Computed values

With WC, we obtain for the (010) surface of Ga5NPAs3 [Cm] (3.8 Å film) an electron affinity (EA) of 3.40 eV.

With HSE06+D3, we obtain for a sheet of InRhF6 [C2/m] (2 layers) an electron affinity (EA) of 4.99 eV.

With r2SCAN, we obtain for an atomically thin sheet of Hf$_3$TiS$_5$Se$_3$ (remark: doubtful) an electron affinity (EA) of 5.40 eV.

With vdW-DF3-opt2, we obtain for the (010) KNa$_2$P surface [No. 59] (16.0 Å film) an electron affinity (EA) of 2.58 eV.

With LDA, we obtain for a sheet of ReTe2 an electron affinity (EA) of 3.87 eV.

With HSE06, we obtain for the (010) Pb$_3$SSe$_2$ surface [No. 11] (4.3 Å film) an electron affinity (EA) of 2.95 eV.

Calculations on a (001) slab of HfSnO$_4$ (about 10 Å thick (on the ordered crystal's own axes)) with HSEsol yield an electron affinity (EA) of 3.99 eV.

With TASK, we obtain for the (11-20) surface of Cs2AgAuTe2 [P-6m2] (7.1 Å film) an electron affinity (EA) of 1.39 eV.

Calculations on the (010) Be$_2$HgZnSe$_4$ surface [No. 8] (9.7 Å film) with r2SCAN+D3(BJ) yield an electron affinity (EA) of 3.74 eV.

Calculations on an atomically thin sheet of SbSeCl [No. 11] (1 layer) with PBEsol+D3(BJ) yield an electron affinity (EA) of 4.97 eV.

Calculations on the (010) BaAuSbSe$_3$ surface [No. 11] (4.1 Å film) with r2SCAN+SOC yield an electron affinity (EA) of 4.37 eV.

With r2SCAN+rVV10, we obtain for the (100) face of Ca$_2$SnO$_4$ (calcium orthostannate) [No. 55] (11.5 Å film) an electron affinity (EA) of 3.70 eV.

With BEEF-vdW, we obtain for the (11$\bar{2}$0) InBSb$_2$ surface [No. 156] (4.0 Å film) an electron affinity (EA) of 4.39 eV.

Calculations on the (010) RbTlAu$_2$I$_4$ surface [No. 23] (4.3 Å film) with r2SCAN yield an electron affinity (EA) of 2.67 eV.

Calculations on the (100) surface of Ca2AsH [P4/nmm] (4.4 Å film) with LDA yield an electron affinity (EA) of 2.02 eV.

With vdW-DF2, we obtain for the (100) face of Bi$_2$O$_2$Se (bismuth oxyselenide) [No. 15] (8.3 Å film) an electron affinity (EA) of 2.89 eV.

Calculations on the (100) surface of AgZnPS4 [I-4] (14.2 Å film) with r2SCAN yield an electron affinity (EA) of 3.53 eV.

Calculations on a (11$\bar{2}$0) slab of SrIn$_2$SnO$_6$ (about 11 Å thick (on the ordered crystal's own axes), with Se for the outermost O) with WC yield an electron affinity (EA) of 4.64 eV.

With LDA, we obtain for the (11$\bar{2}$0) NaLi$_4$NBr$_2$ surface [No. 166] (3.8 Å film) an electron affinity (EA) of 2.40 eV.

Calculations on the (11-20) surface of CsMnBiCl6 [P312] (13.7 Å film) with r2SCAN yield an electron affinity (EA) of 3.40 eV.

With HSE06, we obtain for the (100) MgCd$_4$Se$_5$ surface [No. 82] (19.1 Å film) an electron affinity (EA) of 4.76 eV.

With r2SCAN+D4, we obtain for the (110) LaBrI$_2$ surface [No. 11] (11.6 Å film) an electron affinity (EA) of 4.06 eV.

With LDA, we obtain for the (010) Mg$_2$HfO$_4$ surface [No. 12] (8.2 Å film) an electron affinity (EA) of 3.06 eV.

Calculations on the (110) surface of CaNbO4 [P-1] (11.2 Å film) with r2SCAN yield an electron affinity (EA) of 2.83 eV.

Calculations on the (100) Cd$_5$Se$_4$Te surface [No. 82] (19.5 Å film) with LDA yield an electron affinity (EA) of 5.26 eV.

Calculations on a sheet of SnS [Cmc21] (1 layer) with LDA yield an electron affinity (EA) of 3.47 eV. Experiment gives SnS (Pnma) an electron affinity of 3.65 eV (single crystal, 300 K, XPS and IPES).

Calculations on the (100) PbTi$_2$O$_5$ surface [No. 59] (3.7 Å film) with WC yield an electron affinity (EA) of 2.63 eV.

Calculations on an atomically thin sheet of SnGeTe$_2$ [No. 26] (2 layers) with r2SCAN+rVV10 (remark: doubtful: the cells may differ in a second way, such as a distortion that only some of them made, so their differences needn't come from the stated change) yield an electron affinity (EA) of 3.32 eV.

Calculations on the (100) Ga$_5$P$_2$AsSb$_2$ surface [No. 44] (8.1 Å film) with WC yield an electron affinity (EA) of 4.00 eV.

With HSE06, we obtain for the (001) RaAg$_2$SiSe$_4$ surface [No. 23] (8.4 Å film) an electron affinity (EA) of 3.26 eV.

Calculations on the (100) Pb$_4$CdTe$_5$ surface [No. 12] (15.4 Å film) with vdW-DF yield an electron affinity (EA) of 3.77 eV.

With HSEsol, we obtain for the (112̄0) surface of KLi₂AsBr₆ [R3̄, rhombohedral] (film 6.7 angstroms in thickness) an electron affinity (EA) of 3.73 eV.